First-principles data

crystal & space group & functional & remark & result \\
\hline
VPt4 & I4/m & r²SCAN & without LO-TO splitting & highest Γ-point phonon frequency 181 cm-1 \\
GaInAu₂Te₄ & P1 & CAM-B3LYP & - & calculated bandgap energy 3.05 eV \\
LaScGa2 & P4/mmm & HSE06 & without LO-TO splitting & highest Γ-point phonon frequency 205 cm-1 \\
Ru6GeSi2 & P-6 & rSCAN & - & enthalpy of formation -0.21 eV atom⁻¹ \\